compound	symmetry	system	functional	remark	specific surface energy [J m-2]
Ga₂NAs(112̄0) surface	No. 160	d_slab = 5.4 Å	PBE	-	0.39
CaLaAlO₄(100) surface	No. 107	d_slab = 9.3 Å	PBEsol+D3(BJ)	doubtful: it includes the strain energy of another functional's geometry	1.84